Simulation summary

1. AlIr4Y2Ge3 (P-4m2), Ir-193 Mossbauer data: DFT-r2SCAN mean isomer shift against Ir metal 0.31 mm/s
2. Nb2FeCoIr2Zn2 (P-4m2), 193Ir Mössbauer spectrum: DFT-r2SCAN mean isomer shift against Ir metal 1.09 mm/s